First-principles data

DFT (r2SCAN) predicts that PbHg4S5 (#139) (1 GPa) has a unit-cell edge length a of 3.990 Å, a cell length c of 27.51 Å, a density of 8.872 g cm⁻³, an average nearest-neighbour interatomic distance of 2.708 Å, a distance from sulfur to the closest atom in its first coordination shell of 2.667 Å and a longest center-to-vertex distance in the S coordination polyhedron of 2.854 Å.

DFT (PBEsol) gives Ca4Ni4Al (C2/m) (remark: without LO-TO splitting) a highest phonon wavenumber at q = 0 (without LO–TO splitting) of 336 1/cm.

LMBJ predicts that 1T-PtS2 (P-3m1) has a m_e* of 0.39 m_0.

DFT-LDA gives Ti2MnIr2PdAl2 (#115) (remark: doubtful: it includes the strain energy of another functional's geometry) an E_f of -0.88 eV atom⁻¹.

rev-vdW-DF2 predicts that carbon bisulfide (CS2) (#64) has a median optical excitation energy of 3.934 eV.

TASK predicts that CIAs (Pmmn) (remark: doubtful) has a hole conductivity effective mass (directional harmonic mean) of 2.031 m_0.

r2SCAN+D3(BJ) gives CuAgIrBr6 (#146) (+1.2% (0001) biaxial strain) a strain perpendicular to the (0001) plane of -1.153 %.

DFT (PBEsol) predicts that Rb2LiCrI6 (#164) (-0.75% (0001) biaxial strain) has a unit-cell edge length a of 7.821 Å, a cell length c of 6.886 Å, a density of 4.513 g cm⁻³, an average nearest-neighbour interatomic distance of 2.950 Å, a distance from lithium to the closest atom in its first coordination shell of 2.887 Å and a longest center-to-vertex distance in the Li coordination polyhedron of 2.887 Å.

PET-MAD-S 1.6 (machine-learned potential) predicts that Pt4Au2InGa (P4/mmm) has an elastic tensor component C44 of 52.38 GPa, an isotropic Poisson ratio (VRH) of 0.361, a v_L (polycrystal) of 3.583 km s⁻¹, a transverse acoustic velocity v_T in polycrystalline form of 1.669 km s⁻¹ and an elastic Debye temperature θ_D of 220.7 K.

hybrid DFT (HSE06) gives Rb2NiF5 (#123) (ferromagnetic (001) planes stacked antiferromagnetically) a maximum spin magnetic moment on a single atom of 0.873 μ_B.

SOGGA gives L12 Fe3Ga (moments aligned ↑↑↓) a magnetic moment per atom of 0.45 μB/atom.

PBEsol+DMFT gives CsCl-type rhodium aluminide a largest paramagnetic-state d-shell local moment at long times of 0.050 μ_B, a largest equal-time local magnetic moment of any d shell of 1.120 μ_B and a quasiparticle mass enhancement 1/Z of 1.075.